At the r2SCAN+rVV10 level, Ba2ZnSe3 [Pnma, no. 62] shows a splitting of the top two valence bands of 0.00 eV.

According to DFT-r2SCAN, Ta5Nb4Mo [P4/mmm] has an elastic stiffness constant C11 of 285 GPa, an elastic stiffness constant C12 of 156 GPa, an elastic stiffness constant C13 of 153 GPa, an elastic stiffness constant C33 of 275 GPa, an elastic stiffness constant C44 of 44.5 GPa and an elastic stiffness constant C66 of 39.8 GPa.

At the DFT-r2SCAN level, MoRu3 [Pmm2, no. 25] shows an abs. cross section per particle volume (small sphere in water, 400–700 nm) of 6.5 μm²/μm³ and an abs. cross section per particle volume (small sphere in water, 700–1350 nm) of 2.8 μm²/μm³.

As measured, NaMgCl3 (phase not stated) has a refractive index of 1.604 (at 589 nm, middle principal value). At the r2SCAN shifted to the HSE06 gap level, ilmenite-type NaMgCl3 shows a refractive index extrapolated to infinite wavelength of 1.65, an optical dielectric constant of 2.71, a real refractive index (589 nm) of 1.66, a long-wavelength refractive-index anisotropy of 0.003, a birefringence at 589 nm of 0.004 and an Abbe value of 50.

According to r2SCAN+rVV10, CsCuTe [C2/m, no. 12] has an average Bader volume of Cs of 39.2 Å³, an average Bader volume of Cu of 17.9 Å³ and an average Bader volume of Te of 45.4 Å³.

According to DFT-r2SCAN, Ag8TeSe2 [Cm] has a ⟨q_Bader⟩(Ag) of 0.19 e, a ⟨q_Bader⟩(Te) of -0.30 e and a ⟨q_Bader⟩(Se) of -0.61 e.

According to DFT-r2SCAN, SrHf2N3 [Immm] has a G of 87.5 GPa, a tensile modulus of 223 GPa, a Poisson's ratio ν of 0.27, a calculated density of 9.21 g cm⁻³, a B of 158 GPa and a universal anisotropic index of 1.1.

According to DFT-r2SCAN, WRh2Pd [Pmmn, no. 59] has a ⟨q_Bader⟩(W) of 1.11 e, a ⟨q_Bader⟩(Rh) of -0.37 e and a ⟨q_Bader⟩(Pd) of -0.37 e.

At the r2SCAN+rVV10 level, the Mössbauer signal from 121Sb nuclei in Y3Zr2Sb3 [P63/mcm, no. 193] shows an isomer shift at Sb nuclei (InSb standard) of 1.81 mm/s, a quadrupolar coupling constant at the Sb nucleus of -2.72 mm/s, an electric field gradient V_zz at Sb of 6.22 ×10²¹ V/m² and a quadrupole asymmetry parameter for antimony of 0.56.

At the DFT-r2SCAN level, Cs2B12Cl12 [R-3, no. 148] shows a Pugh's ductility index (B/G) of 2.08, a longitudinal sound velocity of 2.23 km s⁻¹, a shear sound velocity of 1.21 km s⁻¹, an average sound velocity of 1.35 km s⁻¹, a θ_D of 140 K and a minimum lattice thermal conductivity κ_min of 0.31 W m-1 K-1.

According to DFT-r2SCAN, CaSnS2 [P21/c, no. 14] has an average Bader volume of Ca of 14.1 Å³, an average Bader volume of Sn of 22.9 Å³ and an average Bader volume of S of 30.0 Å³.

According to DFT-r2SCAN, Ba8Pd5Au [I-4] has a formation energy from the elements of -0.54 eV per atom.

According to DFT-r2SCAN, Fe3NiRh6 [P21/m, no. 11] has a ⟨q_Bader⟩(Fe) of 0.69 e, a ⟨q_Bader⟩(Ni) of 0.15 e and a ⟨q_Bader⟩(Rh) of -0.37 e.

At the DFT-r2SCAN level, FeAsP [P21/c, no. 14] shows an electron band mass of 1.30 m0.

At the DFT-r2SCAN level, Sr2CuN [Cmcm] shows an interband contribution to ε_2 at 3 eV of 6.3 and an interband contribution to ε_2 at 5 eV of 3.1.

At the DFT-r2SCAN level, Ag9InAl2 [P4/mmm] shows a reflectance at 450 nm of 67 %, a reflectance at 550 nm of 80 %, a reflectance at 633 nm of 81 % and a reflectance at 650 nm of 80 %.

According to DFT-r2SCAN, NbPd4Pt [Cmmm, no. 65] has an elastic stiffness constant C11 of 287 GPa, an elastic stiffness constant C12 of 168 GPa, an elastic stiffness constant C13 of 171 GPa, an elastic stiffness constant C22 of 276 GPa, an elastic stiffness constant C23 of 162 GPa and an elastic stiffness constant C33 of 290 GPa.

According to r2SCAN+U, NiFe5(PO4)6 [P1, no. 1] has a m*_h (8° off [10−1]) of 11 m0, a hole effective mass at 8° from the normal to the ac plane of 14 m0 and a m*_h (10° off [101]) of 25 m0.

At the DFT-r2SCAN level, Nd2Cu2Cd [Cmmm] shows a Fermi-level density of states of 0.79 per eV per atom.

According to DFT-r2SCAN, Ca2Pd4ZnSi3 [P-4m2, no. 115] has a ⟨q_Bader⟩(Ca) of 1.44 e, a ⟨q_Bader⟩(Pd) of -0.99 e, a ⟨q_Bader⟩(Zn) of 0.28 e and a ⟨q_Bader⟩(Si) of 0.27 e.

According to DFT-HSE06, CsFe(SeO4)2 [P-3m1] has a size of the largest magnetic moment inside any iron atomic sphere of 4.09 μ_B.

At the r2SCAN shifted to the HSE06 gap level, Ba(NO2)2·H2O [P65, no. 170] shows a direct absorption edge (α = 1 μm⁻¹) of 4.45 eV, a calculated blueshift of the absorption onset from the bandgap of 0.08 eV, a direct absorption edge (α = 10 μm⁻¹) of 6.29 eV, a direct optical absorption coefficient α at λ = 589 nm of 0.00 per μm and a photovoltaic efficiency limit of a 0.5 μm film from direct optical transitions of 0.0 %.

According to DFT-r2SCAN, MgRhCuSn [F-43m, no. 216] has a formation energy from the elements of -0.32 eV per atom.

At the r2SCAN+rVV10 level, NbBeBi [Cmcm, no. 63] shows a bare plasma frequency ω_pl of 3.84 eV, a Fermi-surface rms average of v_F of 5.69 ×10⁵ m/s, a ρ_0 × λ of 19.7 ×10⁻¹⁶ Ω m², a plasma frequency along the direction where it is lowest of 1.98 eV, a maximum plasma energy ħω_p of 4.58 eV and a best-axis ρλ of 14.1 ×10⁻¹⁶ Ω m².

According to DFT-r2SCAN, Pt2RhGa [Fmmm, no. 69] has an electric field gradient V_zz at Rh of -3.41 ×10²¹ V/m², a quadrupole asymmetry parameter for rhodium of 0.28, an electric field gradient V_zz at Ga of -5.22 ×10²¹ V/m², a quadrupole asymmetry parameter for gallium of 0.07, a magnitude of the Ga quadrupole coupling constant of 21.6 MHz and a highest Ga NQR frequency of 10.8 MHz.

According to r2SCAN+rVV10, C12H12ClNO3 [P-1] has an elastic stiffness constant C45 of -3.2 GPa, an elastic stiffness constant C46 of 1.1 GPa and an elastic stiffness constant C56 of -1.2 GPa.

According to r2SCAN+U, Tl3CuCd2F9 [C2/m, no. 12] has a volume of 15.9 A^3/atom.

At the r2SCAN+rVV10 level, Ta2S8At [I422, no. 97] shows a PDOS(E_F) of tantalum 5d orbitals per eV per atom of Ta of 0.15, a PDOS(E_F) of sulfur 3p orbitals per eV per atom of S of 0.029 and a PDOS(E_F) of astatine 6p orbitals per eV per atom of At of 0.72.

At the DFT-r2SCAN level, Y4Zr2Sn3N3 [C2/c, no. 15] shows an occupation n_4d per Y atom of 1.9, an Y 4d-band center vs. E_F (occupied states) of -2.74 eV, an occupation n_4d per Zr atom of 2.7, a Zr 4d-band center vs. E_F (occupied states) of -2.71 eV, an occupation n_5s per Sn atom of 1.4 and a Sn 5s-band center vs. E_F (occupied states) of -7.58 eV.

According to DFT-r2SCAN, CuGa2GeO6 [P1] has a hydrostatic pressure coefficient of the energy gap of -29.8 meV/GPa, a calculated band gap volume deformation potential of 5.50 eV, a calculated hydrostatic deformation potential of the lowest direct gap (dE/d ln V) of 5.35 eV, a logarithmic derivative of the magnetic moment with respect to volume of 0.14 and a B of 184 GPa.

At the DFT-r2SCAN level, Ti2CoP [P21/m] shows an abs. cross section per particle volume (small sphere in water, 400–700 nm) of 12 μm²/μm³ and an abs. cross section per particle volume (small sphere in water, 700–1350 nm) of 5.0 μm²/μm³.

According to DFT-r2SCAN, YSc3 [P-6m2, no. 187] has an average Bader volume of Y of 31.9 Å³ and an average Bader volume of Sc of 23.6 Å³.